DFT results

At the vdW-DF level, ordered LiI$_{0.25}$Br$_{0.75}$ (space group Pm$\bar{3}$m, No. 221) (remark: doubtful: it includes the strain energy of another functional's geometry) shows an E$_{mix}$ (ref. LiBr and LiI, both Fm$\bar{3}$m) of 19.27 meV/atom.